DFT results

[HSE06] Au4Ga3Bi3 (space group P3m1), +0.5% biaxial strain in the (0001) plane: mean atomic volume = 24 Å³/atom